DFT results

At the DFT (LDA) level, CdGaS2Cl in P2/m shows a frequency of the lowest Γ-point optical mode (negative values denote imaginary frequencies) of 31.62 cm^-1.

At the SevenNet-l3i5 (machine-learned potential) level, ordered In<sub>1.5</sub>Al<sub>0.5</sub>O<sub>3</sub> in R3 shows a frequency of the lowest Γ-point optical mode (negative values denote imaginary frequencies) of 129.6 cm^-1.

According to PET-OMat-S (machine-learned potential), Cd1 Mg2 O4 Zn1 in P3m1 has a frequency of the lowest Γ-point optical mode (negative values denote imaginary frequencies) of 59.79 cm^-1.

According to DFT (PBE), ordered Mg<sub>0.5</sub>Zn<sub>0.5</sub>O in R-3m has a frequency of the lowest Γ-point optical mode (negative values denote imaginary frequencies) of 183.4 cm^-1.

According to MACE-MPA-0+D3(BJ) (machine-learned potential), trigonal Te in P3<sub>1</sub>21 (uniaxially strained by -1.5% along [11-20]) (remark: doubtful: it relaxed to a cell whose proportions differ from the given one's by over 8%) has a frequency of the lowest Γ-point optical mode (negative values denote imaginary frequencies) of 68.32 cm^-1.

At the PET-OMAD-S (machine-learned potential) level, Al2 Pt1 Zn1 in P-3m1 shows a frequency of the lowest Γ-point optical mode (negative values denote imaginary frequencies) of 97.51 cm^-1.

According to SevenNet-l3i5 (machine-learned potential), Ir5NiGe3Si3 in Imm2 has a frequency of the lowest Γ-point optical mode (negative values denote imaginary frequencies) of -34.31 cm^-1.

According to PET-MAD-S 1.6+D3(BJ) (machine-learned potential), F4 Ga1 Li1 in R-3m has a frequency of the lowest Γ-point optical mode (negative values denote imaginary frequencies) of -59.68 cm^-1.

According to DFT (PBEsol), ordered Hg<sub>0.25</sub>Zn<sub>0.75</sub>S in P-4m2 (under biaxial strain of -1.2% in the (001) plane) has a frequency of the lowest Γ-point optical mode (negative values denote imaginary frequencies) of 30.96 cm^-1.

At the PBE+D3(BJ) level, Ga1 Sb1 Se2 Te1 in R3m shows a frequency of the lowest Γ-point optical mode (negative values denote imaginary frequencies) of 39.58 cm^-1.

At the DFT (r2SCAN) level, alpha-quartz GeO2 in P3121 shows a frequency of the lowest Γ-point optical mode (negative values denote imaginary frequencies) of 120.9 cm^-1.

According to SevenNet-l3i5 (machine-learned potential), Ca1 O6 Pb1 Zr2 in P4/mmm has a frequency of the lowest Γ-point optical mode (negative values denote imaginary frequencies) of -160.1 cm^-1.

According to rev-vdW-DF2, Al1 N1 in P6<sub>3</sub>/mmc has a frequency of the lowest Γ-point optical mode (negative values denote imaginary frequencies) of -42.16 cm^-1.

According to MACE-MPA-0 (machine-learned potential), ordered WGe<sub>0.8</sub>Si<sub>1.2</sub> in Cm has a frequency of the lowest Γ-point optical mode (negative values denote imaginary frequencies) of 100.4 cm^-1.

According to PET-OMat-S (machine-learned potential), Ge5 Hf1 N8 in I-4 has a frequency of the lowest Γ-point optical mode (negative values denote imaginary frequencies) of 56.85 cm^-1.

At the CHGNet 0.3.0 (machine-learned potential) level, Ge1 O4 W1 in Pmn2<sub>1</sub> (remark: doubtful: it relaxed to a cell whose proportions differ from the given one's by over 8%) shows a frequency of the lowest Γ-point optical mode (negative values denote imaginary frequencies) of 73.37 cm^-1.